{"formula": "ScHfRh2", "sg": "Fm-3m", "xc": "DFT (PBEsol)", "D(E) averaged from about 0.2 eV below to about 0.2 eV above EF [states/eV per atom]": 0.759, "average band velocity magnitude at EF [10⁵ m/s]": 4.667}
{"formula": "Hf2Sn", "sg": "#140", "case": "lattice parameters set to Hf2Ge values", "xc": "r2SCAN meta-GGA", "D(E) averaged from about 0.2 eV below to about 0.2 eV above EF [states/eV per atom]": 0.293, "directionally averaged bare plasma frequency [eV]": 3.669, "free-carrier plasma energy in the ab plane [eV]": 2.903, "bare c-axis plasma frequency ωp,c [eV]": 4.850, "directionally averaged resistivity–mean free path product [10⁻¹⁶ Ω m²]": 23.38, "ρλ perpendicular to the c-axis [10⁻¹⁶ Ω m²]": 34.32}
{"formula": "SrPtGe3", "sg": "I4mm", "case": "+1.2% uniaxial strain along [001]", "xc": "HSE06 hybrid DFT", "D(E) averaged from about 0.2 eV below to about 0.2 eV above EF [states/eV per atom]": 0.277, "strain energy [meV atom⁻¹]": 1.055, "uniaxial stress (+ tensile, − compressive) [GPa]": 1.158}
{"formula": "PSiSr", "sg": "#129", "xc": "DFT (PBEsol)", "D(E) averaged from about 0.2 eV below to about 0.2 eV above EF [states/eV per atom]": 0.295}
{"formula": "HfW", "sg": "#227", "xc": "r2SCAN+SOC", "D(E) averaged from about 0.2 eV below to about 0.2 eV above EF [states/eV per atom]": 1.004, "average band velocity magnitude at EF [10⁵ m/s]": 5.458}
{"formula": "Ge3Y", "sg": "#63", "case": "ε_[010] = -1%, uniaxial", "xc": "v2-sregTM", "D(E) averaged from about 0.2 eV below to about 0.2 eV above EF [states/eV per atom]": 0.314}
{"formula": "AgF5Fr", "sg": "#12", "case": "-1% (010) biaxial strain", "xc": "HSE06 hybrid DFT", "D(E) averaged from about 0.2 eV below to about 0.2 eV above EF [states/eV per atom]": 0.060}
{"formula": "CoNiSc2Zn2Zr2", "sg": "#107", "case": "under 8 GPa", "xc": "DFT (PBEsol)", "remark": "doubtful: the average over energy may be far from the value at the Fermi level itself, and can even change the other way", "D(E) averaged from about 0.2 eV below to about 0.2 eV above EF [states/eV per atom]": 0.810}
{"formula": "AuPd2Sn", "sg": "P3m1", "case": "on the lattice of AuAg2Sn", "xc": "WC", "D(E) averaged from about 0.2 eV below to about 0.2 eV above EF [states/eV per atom]": 0.663, "average band velocity magnitude at EF [10⁵ m/s]": 4.328}
{"formula": "Fe2PdPt", "sg": "#123", "xc": "r2SCAN+SOC", "D(E) averaged from about 0.2 eV below to about 0.2 eV above EF [states/eV per atom]": 0.626, "largest single-site spin moment (m_max) [Bohr magnetons]": 3.231, "maximum magnitude of the site-projected orbital moment [Bohr magnetons]": 0.092}
{"formula": "CuO", "sg": "P42/mmc", "case": "+4.5% biaxial strain in the (100) plane, other dimensions held", "xc": "r2SCAN+rVV10", "D(E) averaged from about 0.2 eV below to about 0.2 eV above EF [states/eV per atom]": 0.577, "average band velocity magnitude at EF [10⁵ m/s]": 2.825, "strain energy [meV atom⁻¹]": 52.30, "⟨σ∥⟩ (tension positive) [GPa]": 16.36}
{"formula": "BaLa2Ru", "sg": "#160", "xc": "HSE06 hybrid DFT", "D(E) averaged from about 0.2 eV below to about 0.2 eV above EF [states/eV per atom]": 0.614}